Calculated properties

| compound | space group | functional | electron-phonon resistivity at 300 K [uOhm cm] |
|---|---|---|---|
| BaCaMgAu2 | I-4m2, #119 | DFT (PBEsol) | 32.2 |
| MgRh6Si4 | P-6m2, #187 | DFT (PBEsol) | 23.5 |